| Crystal | Case | Functional | Remark | Relative energy with respect to AcB CbA stacking [meV per unit cell] | Interlayer distance between facing atomic planes [Å] |
|---|---|---|---|---|---|
| a bilayer of ZrSSe (S-Zr-Se from the bottom) on ZrSSe (Se-Zr-S from the bottom) midway between AcB CbA and AcB AcB stacking | sites lettered from the bottom, anions in capitals | r2SCAN+rVV10 | not checked against measurements | 2.27 | 3.148 |